Crystal	Symmetry	Case	Functional	Remark	Result
addition MoO2Br2(g) + N2H4(g) → MoO(NH2NH)(OH)Br2(g)	-	-	ωB97X-D3(BJ)	-	ΔS‡(298 K, 1 bar) relative to separated reactants on the singlet surface -180.8 J/(mol K); zero-point energy correction to the activation enthalpy from separated reactants (singlet pathway) -4.3 kJ/mol
HfIrGe	Pnma, No. 62	r2SCAN structure, axes b < a < c	r²SCAN + SOC	-	ρλ along the a axis at constant λ 24.9 ×10⁻¹⁶ Ω m²; product of bulk resistivity and electron mean free path for current along b, with constant mean free path 22.3 ×10⁻¹⁶ Ω m²; ρ₀λ product along c (constant mean free path approximation) 16.7 ×10⁻¹⁶ Ω m²; ρλ (constant λ, from direction-averaged σ) 20.7 ×10⁻¹⁶ Ω m²
H atom adsorbed on the Rh(111) surface	-	-	r²SCAN+rVV10//rev-vdW-DF2	the same calculation in rev-vdW-DF2 missed its lab check; the slab's lower magnetic state isn't used	formation energy with H2(g) as the reference state -0.64 eV
free-standing single layer of GaSe with one Ga atom missing	-	-	hybrid DFT (HSE06)	such sites, shapes and spins missed their lab check	total spin magnetisation (q = +1) 0.0 μ_B; total spin magnetisation (q = 0) 1 μ_B; total spin magnetisation (q = -1) 0.0 μ_B; total spin magnetisation (q = -2) 1 μ_B
gas-phase reaction Al(EtCp)Cl2 → Al(CH3)Cl2 + cyclo[C(CH2)CHCHCHCH]	-	-	PBE0-D3(BJ)	the same calculation in ωB97M-V missed its lab check on main-group barriers; a bond opens before this saddle, over an unknown barrier	enthalpy barrier at 298 K for one step 207.3 kJ/mol; activation entropy at 298 K and 1 bar (one step) -3 J/(mol K)
the gas-phase ligand exchange TaCl5 + SiH(CH3)3 → TaHCl4 + SiCl(CH3)3	-	-	transition-state theory with Eckart tunneling on PW6B95-D3(BJ)//ωB97X-D3(BJ)	not checked against measurements	log10 rate constant (cm3 molecule-1 s-1, 100 °C, high-P limit) -21.3; log10 rate constant (cm3 molecule-1 s-1, 200 °C, high-P limit) -19.9; log10 rate constant (cm3 molecule-1 s-1, 300 °C, high-P limit) -19.0; log10 rate constant (cm3 molecule-1 s-1, 400 °C, high-P limit) -18.3
CHNH2_ad → CNH2_ad + H_ad on δ-Ni2Si (100) (Ni-terminated, axes b < a < c)	-	-	optB88-vdW//rev-vdW-DF2	not checked against measurements	reaction energy with each species adsorbed separately 0.49 eV
adsorbate-free α-Al2O3(0001)	-	ordered monolayer of the alcohol C8H18O (R-OH → RO* + H*, R = octyl, H* on a surface anion), 3.41 molecules per nm², 2 per cell	BEEF-vdW on rev-vdW-DF2 geometries	not checked against measurements; protons moved, so the layer isn't quite the equation's product; a surface atom has sunk, which raises the work function, and another form may be as low	per-molecule reaction energy ΔE_r (from the uncoated surface and gaseous reactant, ΔE_r < 0 favorable) -2.02 eV
OH/H-terminated Si(100)-(2×1) (one of each per dimer, all OH on the same side of the dimer row)	-	Si atom (in Cl2HSi; bonded to H and 2 Cl, and to O of the surface) of reacted SiHCl3 (split into Cl2H2OSi (with OH from the slab, with no bond to the surface) and Cl (on Si)), coverage 0.85 per nm²	r²SCAN ΔSCF on r²SCAN+rVV10 geometries	not checked against measurements; other products may be lower	Si 2p3/2 XPS chemical shift with respect to Si bound to H and 3 Cl in gas-phase SiHCl3 -2.17 eV; initial-state part of the Si 2p3/2 shift (relative to Si bonded to H and 3 Cl in gaseous SiHCl3) -1.28 eV; final-state (screening) part of the Si 2p3/2 shift (relative to Si bonded to H and 3 Cl in gaseous SiHCl3) -0.89 eV
a-InGaZnO4 (low density, 4.75 g/cc)	-	O atom (bonded to 1 In, 1 Ga and 1 Zn; 3.91 Å from the defect) at an O vacancy holding one H (charge +1; as H on metal; the missing O was bonded to 2 In, 1 Ga and 1 Zn; nearest metals Zn at 2.1 Å, Ga at 2.2 Å, In at 2.6 Å, In at 2.7 Å and Ga at 3.3 Å)	HSE06 on r²SCAN geometries	such values missed their lab check; a learned potential made the glass	nuclear quadrupole coupling constant C_Q of ¹⁷O 4.95 MHz
clean Si(001)-2×1 with one Sb atom just underneath the site	-	reaction AsH3(g) → AsH2* + H* (dissociative adsorption) at the two atoms of one dimer (bare Si and bare Si), 2.36 nm² cell	transition-state theory on HSE06-D3(BJ)//r²SCAN+rVV10	r2SCAN+rVV10 missed its lab check on barriers; its electronic state is in doubt	log10[k(1000 °C)/s⁻¹], starting from the adsorbed state 10.0
an O vacancy with added N near the interface of amorphous Al2O3 on amorphous InGa3Zn2O8	-	1.2 Å into the amorphous Al2O3 from interface 1	HISS	one site in one model; not checked against measurements	energy gain on capture of a free N atom (positive if bound) without change of the charge state 0 5.23 eV; N binding energy with E_F at the conduction band edge of a-InGa3Zn2O8 (free-atom reference, positive = bound) 6.33 eV